Calculated properties

diamond cubic Si in Fd-3m, cubic, pair made of gallium on a lattice site and a carbon interstitial defect (Ga_Si–C_i), charge 0, spin 1/2, about C2v symmetry, nucleus: Si with 1 Ga at 2.32 Å and 3 Si at 2.33 to 2.34 Å, 3.51 Å from the atom with the most spin, mean of 2 alike
functional: DD-PBE0 on HSE06 geometries
remark: the isotropic part lacks core polarization
isotropic ²⁹Si hyperfine coupling a: -40.0 MHz
axial ²⁹Si hyperfine coupling b (A∥ = a + 2b): -4.78 MHz

3C-CSi, pair made of an oxygen substitutional on carbon and a carbon vacancy (OC–VC), 3C polytype, charge +1, spin 1/2, about Cs symmetry, nucleus: Si with 2 C at 2.02 Å and 3 Si at 2.35 to 2.63 Å, 2.63 Å from the atom with the most spin
functional: DD-PBE0 on HSE06 geometries
remark: the isotropic part lacks core polarization
isotropic ²⁹Si hyperfine coupling a: 79.4 MHz
axial ²⁹Si hyperfine coupling b (A∥ = a + 2b): -8.18 MHz